Calculated properties

Task: estimate the CCSD(T)//ωB97X-D3(BJ) result for the gas-phase dissociative ionization e⁻ + CF2Br → CF2⁺ + Br + 2 e⁻ (remark: not checked against measurements).
Answer: 0 K thermochemical threshold energy 12.71 eV

Q: What does PBE0-D3(BJ)//ωB97X-D3(BJ) give for gas-phase negative ion formation via e⁻ + Al(SiCl₃)Cl₂ → Al(SiCl₃)Cl + Cl⁻ (remark: not checked against measurements)?
A: The 0 K thermochemical threshold energy is 1.28 eV.

Task: estimate the B2GP-PLYP-D3(BJ)//ωB97X-D3(BJ) result for the gas-phase dissociative ionization e⁻ + Si(nPr)F2 → Si(nPr)F⁺ + F + 2 e⁻ (remark: not checked against measurements).
Answer: 0 K thermochemical threshold energy 13.44 eV

Q: What does B2GP-PLYP-D3(BJ)//ωB97X-D3(BJ) give for the gas-phase ion-pair formation e⁻ + CoMe → Co⁺ + CH3⁻ + e⁻ (remark: not checked against measurements; the double hybrid and the other functionals disagree; spin-contaminated; an electronic state is unsure)?
A: The 0 K thermochemical threshold energy is 9.21 eV.

Q: What does ωB97M-V//ωB97X-D3(BJ) give for the gas-phase electron-impact dissociative ionization ReO₃Br + e⁻ → Br⁺ + ReO₃ + 2e⁻ (remark: not checked against measurements)?
A: The 0 K thermochemical threshold energy is 15.11 eV.

Task: estimate the PBE0-D3(BJ)//ωB97X-D3(BJ) result for the reaction Ti(NH₂)₄(g) + e⁻ → Ti(NH₂)₃⁺(g) + NH₂(g) + 2e⁻ (remark: not checked against measurements).
Answer: 0 K thermochemical threshold energy 9.89 eV

Task: estimate the ωB97M-V//ωB97X-D3(BJ) result for the gas-phase dissociative ionization e⁻ + HfCpBr → HfBr⁺ + Cp + 2 e⁻ (remark: not checked against measurements; a ground state's spin is unsure; spin-contaminated).
Answer: 0 K thermochemical threshold energy 11.61 eV

Task: estimate the r2SCAN-D4//ωB97X-D3(BJ) result for the gas-phase dissociative ionization e⁻ + TaCl5(NMe3) → TaCl5 + NMe3⁺ + 2 e⁻ (remark: not checked against measurements).
Answer: 0 K thermochemical threshold energy 8.45 eV